Calculated properties

Within HSE06, YTi2Rh3 (P4/mmm) is found to have an elastic constant C33 of 332.2 GPa, an elastic constant C44 of 47.60 GPa, a Poisson's ratio (Hill average) of 0.327, a longitudinal speed of sound in a polycrystal of 5.513 km/s, a transverse speed of sound in a polycrystal of 2.793 km/s and an elastic Debye temperature of 367.4 K.